Calculated properties

Within HISS, the (010) surface of CaMg2Rh (space group Pnma) (11.7 Å film) is found to have a work function of 3.2 eV.

HfAuN (100) (space group No. 139) (5.8 Å thick) was studied in r2SCAN, where its work function equals 4.0 eV.

Within vdW-DF3-opt1, a (001) slab of Pd2Al (~15 Å thick, outermost Pd replaced by Pt) is found to have a work function of 5.5 eV.

Within LDA, Y5Cu4Al (110) (space group No. 123) (9.7 Å thick) is found to have a work function of 3.5 eV.

Within HSE06, a (101) slab of V6Ga2C (approximately 9 Å thick, indexed in the ordered unit cell, with Ta on the outermost V sites) is found to have a work function of 4.0 eV.

monoclinic Pt3Si (110) (9.1 Å thick) was studied in r2SCAN, where its work function equals 5.4 eV.

Within rMS-RPBEl, TaNbMo2 (110) (space group No. 123) (4.5 Å thick) is found to have a work function of 4.3 eV.

Y3Rh2In (110) (space group No. 123) (9.5 Å thick) was studied in PBEsol, where its work function equals 3.5 eV.